{"formula": "PtTl", "sg": "P63/mmc", "case": "(11-20) surface", "xc": "RPBE", "work function [eV]": 4.29}
{"formula": "(001) YAgSb2 surface", "sg": "P4/nmm, No. 129", "xc": "DFT-r2SCAN", "work function [eV]": 4.82}
{"formula": "(10-12) Hf4AlC3 surface", "sg": "P63/mmc, No. 194", "xc": "DFT-r2SCAN", "work function [eV]": 3.56}
{"formula": "(10-1) Sn5Te6 surface", "sg": "C2/m, No. 12", "xc": "DFT-r2SCAN", "work function [eV]": 4.73}
{"formula": "(110) Ti2ON surface", "sg": "P4/mmm, No. 123", "xc": "DFT-r2SCAN", "work function [eV]": 2.48}
{"formula": "(111) perovskite-type ScRh3B surface", "xc": "r²SCAN+rVV10", "work function [eV]": 4.90}
{"formula": "(02-21) Hf2Mn3Ni surface", "sg": "R-3m, No. 166", "xc": "DFT-r2SCAN", "work function [eV]": 4.05}
{"formula": "(11-2) Ti3VMo surface", "sg": "C2/m, No. 12", "xc": "DFT-r2SCAN", "work function [eV]": 3.96}